First-principles data

Calculations on Li2PdCu (Immm) with r2SCAN meta-GGA yield an enthalpy of formation of -0.23 eV per atom.